DFT results

## Al3GaSbAs3 (R3m, #160)
PET-MAD-S 1.6 (machine-learned potential) results
G_VRH: 36.47 GPa
Young's modulus (Voigt–Reuss–Hill average): 91.42 GPa
highest Gamma-point phonon wavenumber of the calculated cell: 366.5 cm-1
ΔH_mix relative to Al3GaSb4 (P-43m) and Al3GaAs4 (P-43m): 28.66 meV per atom
isotropic Poisson ratio (VRH): 0.253
calculated Vickers hardness (empirical relation): 5.507 GPa

## In3Ga5P4As4 (Cm, #8)
MACE-MPA-0+D3(BJ) (machine-learned potential) results
G_VRH: 32.02 GPa
Young's modulus (Voigt–Reuss–Hill average): 83.63 GPa
highest Gamma-point phonon wavenumber of the calculated cell: 336.2 cm-1
ΔH_mix relative to In2PAs (Pmc21) and Ga2PAs (Pmc21): 28.37 meV per atom
isotropic Poisson ratio (VRH): 0.306
calculated Vickers hardness (empirical relation): 4.836 GPa